Calculated properties

WPt3 [Pmmm] | optB86b-vdW | DOS within ~0.2 eV of E_F: 0.651 states/eV per atom | average Fermi velocity: 5.635 10⁵ m/s
Cd4MgSe2Te3 [Imm2, No. 44] | HSE06 | computed band gap E_g: 1.64 eV
wurtz-stannite MgCu2SiSe4, +4.5% [010]/[100] shear strain | r2SCAN | strain energy: 3.355 meV/atom | shear stress σ_s: 1.087 GPa
Sc4Al3InO12 [P-1, No. 2] | PBEsol | mean electronic dielectric constant ε_∞: 4.567 | directionally averaged long-wavelength refractive index: 2.137